When a Zn atom (with a share of the trapped electrons; neighbours O at 1.89, 1.97 and 2.18 Å; nearest metal Zn at 2.40 Å; 2.2 Å from the defect) at an O vacancy holding one H (charge -1; as H on metal; the missing O was bonded to 1 Ga and 3 Zn; nearest metals Zn at 1.6 Å, Zn at 2.2 Å, Zn at 2.2 Å, Ga at 2.3 Å and Zn at 3.3 Å) in amorphous Ga-Zn-O with Ga:Zn = 1:5 is calculated with r²SCAN (remark: such values missed their lab check; a learned potential made the glass; it may ionize in a larger cell; metals trap two of the electrons, and in HSE06 such forms are almost never as stable as charge +1), the quadrupole coupling C_Q of ⁶⁷Zn is 32.3 MHz and the field-gradient asymmetry η is 0.58.